Simulation summary

Crystal; Case; Functional; Result
gaseous Nb(O)H2; name: dihydridooxoniobium; ωB97M-V//ωB97X-D3(BJ); "Nb 4d share of the extra electron's orbital in the relaxed anion 76 %; Nb 5s share of the extra electron's orbital in the relaxed anion 21 %; root-mean-square radius of the extra electron's orbital in the relaxed anion 1.6 Å"
gaseous NbO(OH)3; name: trihydroxooxoniobium; ωB97M-V//ωB97X-D3(BJ); "Nb 4d share of the extra electron's orbital in the relaxed anion 68 %; O 2p share of the extra electron's orbital in the relaxed anion 11 %; Nb 5s share of the extra electron's orbital in the relaxed anion 11 %; share of the extra electron's orbital in the relaxed anion that lies outside the free atoms' occupied shells 6 %; root-mean-square radius of the extra electron's orbital in the relaxed anion 1.6 Å"